[r2SCAN+rVV10] NaHgCl₃ (Pnma): sodium electric field gradient (V_zz) = -0.36 ×10²¹ V/m², EFG asymmetry parameter η at the Na site = 0.90, Na quadrupolar coupling constant C_Q (absolute value) = 0.895 MHz, highest NQR transition frequency for Na = 0.504 MHz
[r²SCAN] Ce₂MgN₂Se₂ (C2/m): closest Mg–N contact distance = 2.08 Å, closest Ce–N contact distance = 2.23 Å, closest Mg–Se contact distance = 2.79 Å
[r2SCAN+rVV10] CsGeI3 (C2/m): centroid of the occupied I 5p PDOS (E_VBM = 0) = -2.36 eV
[r²SCAN] Ba2CuGe2Si (Fmmm): interband ε_2 at 3 eV = 13, interband ε_2 at 5 eV = 7.2
[r2SCAN+rVV10] Zn(O2)Cl2 (P-1): E_f = -0.86 eV atom⁻¹
[r2SCAN+rVV10] KCuPaSe₃ (Cmcm): average volume per atom = 26.4 Å^3/atom
[r2SCAN+rVV10] C₁₄H₁₀N₄O₄ (P1̄): closest H–O contact distance = 1.06 Å, closest C–H contact distance = 1.08 Å, closest C–N contact distance = 1.16 Å, closest C–O contact distance = 1.22 Å, shortest C–C bond length = 1.38 Å
[r2SCAN+rVV10] C₄H₆PtS₆ (P2₁/c): m*_DOS (electrons) = 2.6 m0, N_C (300 K) = 1.1e+20 cm^-3, CB1–CB2 separation = 0.00 eV, hole effective mass = 2.2 m0, DOS effective mass m*_DOS (holes) = 3.1 m0, effective density of states at the valence band edge at room temperature = 1.4e+20 cm^-3
[r²SCAN] CaCu₉Cd₂ (P4/mbm): interband ε_2 at 3 eV = 8.2, interband ε_2 at 5 eV = 4.4
[r²SCAN] BaRh₂IrGa₄ (R3̄m): interband ε_2 at 3 eV = 9.6, interband ε_2 at 5 eV = 5.9
[r2SCAN+rVV10] Cs₂BiSb₂ (Fmmm): calculated lowest direct energy gap with spin–orbit effects = 0.29 eV
[r²SCAN] TlBF₄ (Pnma): electron effective mass along [010] = 0.68 m0, c-axis electron effective mass = 0.73 m0, electron m* (∥ a) = 1.0 m0